{"compound": "SnGe12Si", "space_group": "R3m", "system": "under an applied pressure of 2 GPa", "method": "DFT-r2SCAN", "relative change in volume ΔV/V_0 [%]": -2.524}
{"compound": "MgCdCo2Ni2In2", "space_group": "P-4m2", "system": "at 6 GPa", "method": "DFT-PBEsol", "relative change in volume ΔV/V_0 [%]": -4.035}